Computed values

GGA-PBEsol predicts that a single Ru atom adsorbed on a pseudomorphic Ti bilayer on Ta(110) (remark: the added element's arrangement is assumed) has a nearest-neighbour distance to Ti at the preferred adsorption site of 2.37 Å, an adatom height at the lowest-energy site, relative to the outermost atom of the clean surface of 1.30 Å and an absolute Hirshfeld spin moment of the adatom at its most stable site of 0.00 μB.
rev-vdW-DF2 gives an isolated Sb adatom on the clean, Ti-terminated TiN(111) surface (remark: the program warned about an electronic state) a shortest distance to an Ti atom at the transition state of the lowest-barrier hop of 2.73 Å, a vertical distance above the clean surface's outermost atom at the saddle of the minimum-barrier hop of 2.18 Å, a Bader charge at the transition state of the lowest-barrier hop of -0.89 e and an absolute value of the Hirshfeld-projected spin moment on the adatom, easiest-hop TS of 0.01 μB.